{"formula": "the gas-phase reaction RuO3 → RuO + O2", "xc": "optB88-vdW//PBE0-D3(BJ)", "remark": "not checked against measurements; spin-orbit coupling is treated only roughly", "ΔH_rxn at 298 K [kJ/mol]": 534.3}
{"formula": "the reaction CH3C(O)CHC(CH2)O* → CH3C(O)CHCCH2* + O* on Sc/Si-terminated ScSi(010) (axes c < a < b)", "xc": "rev-vdW-DF2", "remark": "not checked against measurements; the program warned about an electronic state", "reaction energy with each species adsorbed separately [eV]": -0.09}
{"formula": "single Sb atom on a freestanding h-BN monolayer with a tetravacancy made by removing one boron atom and its three nearest neighbours", "case": "where it lands", "xc": "r2SCAN+rVV10", "net Bader charge of Sb [e]": 0.12, "m_Hirshfeld(Sb) [Bohr magnetons]": 0.75, "N↑ − N↓ [Bohr magnetons]": 1, "nearest-neighbour Sb–B distance [Å]": 2.23}
{"formula": "a-In–Ga–Zn–O with cation ratio In:Ga:Zn = 2:1:1", "case": "O atom (bonded to 3 In; 3.71 Å from the defect) at interstitial H (charge +1; as a hydroxyl; nearest metals Ga at 2.5 Å, Zn at 2.6 Å, In at 2.7 Å, Zn at 2.8 Å and In at 3.0 Å)", "xc": "LAK on r2SCAN geometries", "remark": "such values missed their lab check; a learned potential made the glass; includes a lasting rearrangement of the glass", "¹⁷O QCC (C_Q) [MHz]": 4.04}
{"formula": "hexagonal Ru", "sg": "P6₃/mmc", "case": "randomly distributed H interstitials, 6.2 per 100 lattice sites", "xc": "r2SCAN on PBEsol geometries", "electronic density of states at the Fermi energy, N(EF) [states/(eV atom)]": 0.81}
{"formula": "Σ87 (11 -7 2)[11-2] symmetric tilt grain boundary in bcc W", "xc": "PBEsol", "remark": "the same calculation in r2SCAN missed its lab check", "grain boundary formation energy [J/m²]": 2.782}
{"formula": "amorphous InGaZnO4 (cooled at 3 K/ps)", "case": "O atom (neighbours Ga at 1.89 Å (which has 5 O), Zn at 2.11 Å (5 O), In at 2.13 Å (6 O), In at 2.25 Å (6 O)), defect-free, quenched sample 8", "xc": "r2SCAN ΔSCF", "remark": "not checked against measurements; a learned potential made the glass", "O 1s BE shift vs. mean O BE of the defect-free film [eV]": 0.20}
{"formula": "Pca2₁ Hf₀.₅Zr₀.₅O₂ with 6.25% Ce on the cation sites", "case": "(111) film at -1% biaxial strain, one quasi-random Hf15Zr15Ce2O64 cell, single domain, axis 1 the long one and 3 along the polarization as counted from fluorite", "xc": "r2SCAN", "remark": "not checked against measurements", "substrate-clamped piezoelectric constant d33,f in the out-of-plane direction [pm/V]": -3.41}
{"formula": "gas-phase dissociative electron attachment e⁻ + SiMe(OH)3 → Si(OH)3 + CH3⁻", "xc": "CCSD(T)//ωB97X-D3(BJ)", "remark": "not checked against measurements", "thermodynamic threshold (T = 0 K) [eV]": 4.10}
{"formula": "L12 Al₃Sc", "case": "magnesium-for-aluminum substitution (Mg(Al))", "xc": "PBEsol", "remark": "not checked against measurements", "trace of the relaxation volume tensor [Å3]": 5.7, "min. slope of formation energy vs. (001) in-plane biaxial tensile strain across orientational variants of the defect [meV/%]": -54, "biaxial strain coefficient of the defect formation energy ((001) plane, tensile positive), highest value over all orientations [meV/%]": -50, "minimum ∂E_form/∂ε over orientations, uniaxial tension along [100] with lateral relaxation [meV/%]": -22, "strain sensitivity of the defect formation energy under [100] uniaxial tensile stress, signed maximum over orientations [meV/%]": -19}
{"formula": "the gas-phase dissociative ionization e⁻ + BH2(NMe3) → BH2⁺ + NMe3 + 2 e⁻", "xc": "ωB97M-V//ωB97X-D3(BJ)", "remark": "not checked against measurements", "thermodynamic threshold (T = 0 K) [eV]": 9.81}
{"formula": "wet-etch step in which HF in water breaks the SiHF-Si bond on a Si(100)-like edge of the H-capped Si10 cage", "case": "3 further explicit waters, etchant at 1 mol/L, associative path", "xc": "PBE0-D3(BJ)/SMD//B3LYP-D4", "remark": "this method missed its lab check; in ωB97M-V/SMD it lies below a neighboring minimum, so is no barrier from that side", "ΔG_TS1 referenced to the separate reactants (Si–F bond making and H transfer, T = 25 °C) [kJ/mol]": 34.4, "Gibbs free energy of TS3 (H transfer) relative to the separated reactants at 25 °C [kJ/mol]": 63.0}
{"formula": "elementary step SiF₃I* + * → SiF₃* + I* on NbSi₂(10-12) with Si termination", "xc": "harmonic transition-state theory on RPBE//rev-vdW-DF2", "log10 kb (s⁻¹ per site, unit coverages) at 300 °C": 0.8, "base-10 logarithm of the reactive sticking coefficient at 300 °C": -8.6}
{"formula": "a-HfO₂ (6.7 OH/nm²)", "case": "reaction O-H* + Hf(OtBu)4 → O-Hf(OtBu)3* + tBuOH (Hf(OtBu)4 = tetrakis(tert-butoxo)hafnium), 2.39 nm² cell", "xc": "r2SCAN+rVV10", "remark": "this method missed its lab check on barriers; one patch of a glass that a learned potential made", "activation energy from the adsorbed state [eV]": 0.43, "transition-state energy relative to the separated reactants [eV]": -2.08}
{"formula": "a-Al₂O₃ (7.2 OH/nm²)", "case": "Mo atom (bonded to 4 N) of intact adsorbed Mo(NMe2)4, coverage 0.90 per nm²", "xc": "PBEsol ΔSCF on r2SCAN+rVV10 geometries", "remark": "its lab check passed, but had no case like this; one small patch, and a learned potential made the glass; the surface is metastable, as it has a lower form; its calibration, in a metal, may not carry over; at best metastable, as a reacted form is lower; less sure for a transition metal in a compound", "EB(Mo 3d5/2) (adsorbate-free surface E_vac = 0, calibrated to one experimental line) [eV]": 234.07}
{"formula": "gas-phase reaction TiCl3(OSiH3) → TiCl3 + OSiH3", "xc": "a collision-limit estimate on PBE0-D3(BJ)", "remark": "not checked against measurements", "upper-limit estimate of log10(k∞ / s⁻¹) at T = 200 °C": -29.7, "upper-limit estimate of log10(k∞ / s⁻¹) at T = 300 °C": -21.2, "upper-limit estimate of log10(k∞ / s⁻¹) at T = 400 °C": -15.3}
{"formula": "clean Si(111)-2×2 with adatoms", "case": "reaction NH3(g) → NH2* + H* (dissociative adsorption; NH2 goes to the Si adatom and H to the Si rest atom) at an adatom and the nearest rest atom (bare Si and bare Si), 1.54 nm² cell", "xc": "r2SCAN+rVV10", "remark": "its k-points omit Γ, so the gap may be too wide", "top of the slab's occupied states referenced to vacuum before the step [eV]": -5.13, "energy of the slab's lowest unoccupied state relative to the vacuum level before reaction [eV]": -4.34}
{"formula": "Cu/Cu(111), single adatom at an A-type step", "xc": "r2SCAN+rVV10", "energy at the lower step edge relative to the terrace [eV]": -0.658}
{"formula": "the (323) twin boundary in C11b MoSi2", "xc": "PBEsol", "remark": "not checked against measurements", "grain boundary formation energy [J/m²]": 1.619}
{"formula": "formation of Al(CH₃)₂* and CH₃* from Al(CH₃)₃* on the (111) facet of Rh already carrying 7.0 CH₃* per nm²", "case": "1.01 nm² cell", "xc": "harmonic transition-state theory on RPBE//rev-vdW-DF2", "remark": "the saddle has no imaginary mode on a rigid slab; the saddle is mainly another motion than the bond's breaking; may be too fast, as any rise to the separated fragments isn't counted", "log10 γ (reaction probability per gas-phase collision with the surface, no blocking by the layer, 300 °C)": -27.9}
{"formula": "gas-phase reaction TiCl3(dmp) → TiCl3 + dmp", "case": "dmp: 3-dimethylaminopropyl", "xc": "ωB97M(2)//PBE0-D3(BJ)", "remark": "not checked against measurements", "ΔH_diss(298 K) of the bond [kJ/mol]": 285.6}
{"formula": "second intermediate in the aqueous cleavage of the Si-O bond of Si(OH)2F-OSiH3 (a cluster model of SiO2) by water (helped by HF)", "case": "3 further explicit waters, etchant at 1 mol/L, associative path; at this point: adduct", "xc": "ωB97M-V/SMD//B3LYP-D4", "WBI(Si–O_leaving)": 0.41, "IAO charge on the central Si atom [e]": 1.93, "net atomic charge of the leaving O from IAO population analysis [e]": -0.86}
{"formula": "CoI2 adsorbed on Co(0001)", "xc": "r2SCAN+rVV10//rev-vdW-DF2", "remark": "the same calculation in rev-vdW-DF2 missed its lab check on binding energies", "ΔG_ads (harmonic approximation, 200 °C, 10 Pa) [eV]": -2.79, "ΔG_ads (harmonic approximation, 300 °C, 10 Pa) [eV]": -2.52, "ΔG_ads (harmonic approximation, 400 °C, 10 Pa) [eV]": -2.25}
{"formula": "charge-compensated Cd-doped tetragonal ZrO₂ (P42/nmc) with Cd on 6.25% of cation sites and vacancies on 3.12% of O sites", "case": "stress-free, one quasi-random Zr30Cd2O62 cell", "xc": "LDA", "remark": "not checked against measurements", "min(apc, bpc, cpc) [Å]": 5.043, "bpc (apc ≤ bpc ≤ cpc) [Å]": 5.049, "largest pseudocubic lattice parameter [Å]": 5.098}